| Compound | Space group | Method | Result |
|---|---|---|---|
| Cu₃Mn₂O₈ | P-1 | r2SCAN+U | n(Cu 3d) per atom summed over filled states 9.2; band center ε_3d − E_VBM of occupied Cu states -3.73 eV; n(Mn 3d) per atom summed over filled states 4.8; band center ε_3d − E_VBM of occupied Mn states -4.46 eV; n(O 2p) per atom summed over filled states 4.9; band center ε_2p − E_VBM of occupied O states -3.58 eV |
| Br₈In₃NaTl₄ | R-3m | r2SCAN+rVV10 | n(Tl 6s) per atom summed over filled states 1.9; band center ε_6s − E_VBM of occupied Tl states -4.74 eV; n(Tl 6p) per atom summed over filled states 0.8; n(In 5s) per atom summed over filled states 1.9; band center ε_5s − E_VBM of occupied In states -2.83 eV; n(In 5p) per atom summed over filled states 0.9 |
| C₁₁H₁₄BCoF₄ | Cc | r2SCAN+rVV10 | n(H 1s) per atom summed over filled states 0.6; band center ε_1s − E_VBM of occupied H states -5.41 eV; n(F 2p) per atom summed over filled states 5.6; band center ε_2p − E_VBM of occupied F states -4.19 eV |
| C₁₀H₁₄Cl₆N₄Sn | P-1 | r2SCAN+rVV10 | n(Sn 5s) per atom summed over filled states 1.1; band center ε_5s − E_VBM of occupied Sn states -8.37 eV; n(Sn 5p) per atom summed over filled states 1.1; band center ε_5p − E_VBM of occupied Sn states -3.65 eV; n(C 2p) per atom summed over filled states 2.8; band center ε_2p − E_VBM of occupied C states -5.07 eV |
| CoPt₉Zr₂ | P4/mmm | r2SCAN | n(Zr 4d) per atom summed over filled states 2.9; band center ε_4d − EF of occupied Zr states -3.82 eV; n(Co 3d) per atom summed over filled states 7.4; band center ε_3d − EF of occupied Co states -3.22 eV; n(Pt 5d) per atom summed over filled states 9.0; band center ε_5d − EF of occupied Pt states -3.59 eV |
| AsO₅W | C2/c | r2SCAN+U | n(W 5d) per atom summed over filled states 3.2; band center ε_5d − E_VBM of occupied W states -5.18 eV; n(As 4s) per atom summed over filled states 0.5; band center ε_4s − E_VBM of occupied As states -10.73 eV; n(As 4p) per atom summed over filled states 1.1; band center ε_4p − E_VBM of occupied As states -6.78 eV |
| As₂KMnO₇ | P-1 | r2SCAN+U | n(As 4p) per atom summed over filled states 1.2; band center ε_4p − E_VBM of occupied As states -5.41 eV; n(O 2p) per atom summed over filled states 5.0; band center ε_2p − E_VBM of occupied O states -3.14 eV |
| LaIr2PdAl4 | R-3m | r2SCAN | n(Pd 4d) per atom summed over filled states 9.3; band center ε_4d − EF of occupied Pd states -4.65 eV; n(Al 3p) per atom summed over filled states 2.1; band center ε_3p − EF of occupied Al states -3.93 eV |
| LiTl2AsBr6 | R-3 | r2SCAN+rVV10 | n(Tl 6s) per atom summed over filled states 2.0; band center ε_6s − E_VBM of occupied Tl states -3.39 eV; n(Tl 6p) per atom summed over filled states 0.8; n(As 4s) per atom summed over filled states 2.0; band center ε_4s − E_VBM of occupied As states -9.39 eV; n(As 4p) per atom summed over filled states 2.4 |
| BaGa₂In₂Mg | P-3m1 | r2SCAN | n(Ga 4s) per atom summed over filled states 1.3; band center ε_4s − EF of occupied Ga states -5.94 eV; n(Ga 4p) per atom summed over filled states 2.5; band center ε_4p − EF of occupied Ga states -2.70 eV |
| NpO₆Rb₅ | C2/m | r2SCAN | n(Rb 4p) per atom summed over filled states 5.9; band center ε_4p − E_VBM of occupied Rb states -9.93 eV; n(Np 6d) per atom summed over filled states 1.8; band center ε_6d − E_VBM of occupied Np states -2.52 eV; n(Np 5f) per atom summed over filled states 3.5; band center ε_5f − E_VBM of occupied Np states -1.59 eV |
| KLiS₄Sb₂ | Cmcm | r2SCAN | n(K 3p) per atom summed over filled states 6.0; band center ε_3p − E_VBM of occupied K states -13.91 eV; n(Sb 5s) per atom summed over filled states 1.9; band center ε_5s − E_VBM of occupied Sb states -8.49 eV; n(Sb 5p) per atom summed over filled states 2.3; n(S 3p) per atom summed over filled states 4.8 |
| FeHf₅Sb₂ | I4/mcm | r2SCAN | n(Sb 5p) per atom summed over filled states 3.6; band center ε_5p − EF of occupied Sb states -3.95 eV |
| AlPb₂Zr₅ | I4/mcm | r2SCAN | n(Zr 4d) per atom summed over filled states 3.1; band center ε_4d − EF of occupied Zr states -1.38 eV; n(Al 3p) per atom summed over filled states 2.4; band center ε_3p − EF of occupied Al states -2.14 eV; n(Pb 6s) per atom summed over filled states 1.4; band center ε_6s − EF of occupied Pb states -9.20 eV |
| H₈MoN₂S₄ | Pnma | r2SCAN+rVV10 | n(N 2p) per atom summed over filled states 4.2; band center ε_2p − E_VBM of occupied N states -8.77 eV; n(H 1s) per atom summed over filled states 0.5; band center ε_1s − E_VBM of occupied H states -8.78 eV; n(Mo 4d) per atom summed over filled states 4.9; band center ε_4d − E_VBM of occupied Mo states -3.02 eV |
| Al₂Ge₂Y | P-3m1 | r2SCAN | n(Ge 4p) per atom summed over filled states 3.2; band center ε_4p − EF of occupied Ge states -3.74 eV |
| Ga₃InPt₂Sc₂ | Cm | r2SCAN | n(In 5p) per atom summed over filled states 2.3; band center ε_5p − EF of occupied In states -3.42 eV; n(Ga 4s) per atom summed over filled states 1.1; band center ε_4s − EF of occupied Ga states -7.04 eV; n(Ga 4p) per atom summed over filled states 2.4; band center ε_4p − EF of occupied Ga states -3.46 eV |
| LaPd₆Sc | P4/mmm | r2SCAN | n(La 5d) per atom summed over filled states 2.2; band center ε_5d − EF of occupied La states -2.92 eV; n(La 4f) per atom summed over filled states 0.3; band center ε_4f − EF of occupied La states -2.44 eV; n(Sc 3d) per atom summed over filled states 1.6; band center ε_3d − EF of occupied Sc states -2.64 eV |
| In₄Pd₂Y₅ | Pbam | r2SCAN | n(In 5p) per atom summed over filled states 2.3; band center ε_5p − EF of occupied In states -2.11 eV |
| Sr2GaIrO6 | P21/c | r2SCAN | n(Ga 4s) per atom summed over filled states 0.4; band center ε_4s − E_VBM of occupied Ga states -8.08 eV; n(Ga 4p) per atom summed over filled states 0.7; band center ε_4p − E_VBM of occupied Ga states -5.63 eV; n(Ir 5d) per atom summed over filled states 6.4; band center ε_5d − E_VBM of occupied Ir states -4.66 eV |
| ZrNiPtIn | F-43m | r2SCAN | n(In 5s) per atom summed over filled states 1.2; band center ε_5s − EF of occupied In states -6.85 eV; n(In 5p) per atom summed over filled states 2.5; band center ε_5p − EF of occupied In states -3.59 eV |
| Ni₃RuSc₂ | R-3m | r2SCAN | n(Sc 3d) per atom summed over filled states 1.9; band center ε_3d − EF of occupied Sc states -2.30 eV; n(Ni 3d) per atom summed over filled states 8.8; band center ε_3d − EF of occupied Ni states -2.15 eV; n(Ru 4d) per atom summed over filled states 7.6; band center ε_4d − EF of occupied Ru states -2.53 eV |
| CrRh4AuGa2 | P4/mmm | r2SCAN | n(Ga 4s) per atom summed over filled states 1.2; band center ε_4s − EF of occupied Ga states -6.98 eV; n(Ga 4p) per atom summed over filled states 2.2; band center ε_4p − EF of occupied Ga states -3.83 eV |
| marcasite-type osmium ditelluride | - | r2SCAN | n(Os 5d) per atom summed over filled states 7.3; band center ε_5d − E_VBM of occupied Os states -2.29 eV; n(Te 5s) per atom summed over filled states 1.8; band center ε_5s − E_VBM of occupied Te states -12.08 eV; n(Te 5p) per atom summed over filled states 4.0; band center ε_5p − E_VBM of occupied Te states -4.02 eV |
| TlAg2MoBr8 | P-1 | r2SCAN+U+rVV10 | n(Tl 6s) per atom summed over filled states 1.2; band center ε_6s − E_VBM of occupied Tl states -6.66 eV; n(Tl 6p) per atom summed over filled states 1.4; n(Ag 4d) per atom summed over filled states 9.9; band center ε_4d − E_VBM of occupied Ag states -2.18 eV; n(Mo 4d) per atom summed over filled states 4.6 |
| MnPd6Ag | P4/mmm | r2SCAN | n(Mn 3d) per atom summed over filled states 5.4; band center ε_3d − EF of occupied Mn states -2.89 eV; n(Pd 4d) per atom summed over filled states 9.4; band center ε_4d − EF of occupied Pd states -2.48 eV; n(Ag 4d) per atom summed over filled states 9.8; band center ε_4d − EF of occupied Ag states -4.32 eV |
| O₉Rh₂Sr₄Ti | P321 | r2SCAN | n(Rh 4d) per atom summed over filled states 7.3; band center ε_4d − E_VBM of occupied Rh states -2.69 eV; n(Ti 3d) per atom summed over filled states 2.0; band center ε_3d − E_VBM of occupied Ti states -4.14 eV; n(O 2p) per atom summed over filled states 5.1; band center ε_2p − E_VBM of occupied O states -3.63 eV |
| In₂MoTi₅ | I4/mmm | r2SCAN | n(In 5p) per atom summed over filled states 2.6; band center ε_5p − EF of occupied In states -2.64 eV |
| Ga₄NiPdSr₂ | Amm2 | r2SCAN | n(Ni 3d) per atom summed over filled states 8.9; band center ε_3d − EF of occupied Ni states -1.89 eV; n(Pd 4d) per atom summed over filled states 9.3; band center ε_4d − EF of occupied Pd states -3.60 eV; n(Ga 4s) per atom summed over filled states 1.3; band center ε_4s − EF of occupied Ga states -6.35 eV |
| CdGeO₅Pb | C2/c | r2SCAN | n(Pb 6s) per atom summed over filled states 0.9; band center ε_6s − E_VBM of occupied Pb states -6.87 eV; n(Pb 6p) per atom summed over filled states 0.9; band center ε_6p − E_VBM of occupied Pb states -3.33 eV; n(Cd 4d) per atom summed over filled states 9.9; band center ε_4d − E_VBM of occupied Cd states -6.11 eV |
| SrCdInCl5 | C2/c | r2SCAN+rVV10 | n(Cd 4d) per atom summed over filled states 10; band center ε_4d − E_VBM of occupied Cd states -7.64 eV; n(In 5s) per atom summed over filled states 2.0; band center ε_5s − E_VBM of occupied In states -1.69 eV; n(In 5p) per atom summed over filled states 0.7; n(Cl 3p) per atom summed over filled states 5.7 |
| AgBr₆Na₂Pu | P2₁/c | r2SCAN+U | n(Ag 4d) per atom summed over filled states 9.9; band center ε_4d − E_VBM of occupied Ag states -2.24 eV; n(Pu 6d) per atom summed over filled states 1.9; n(Pu 5f) per atom summed over filled states 5.3; band center ε_5f − E_VBM of occupied Pu states -0.76 eV; n(Br 4p) per atom summed over filled states 5.5 |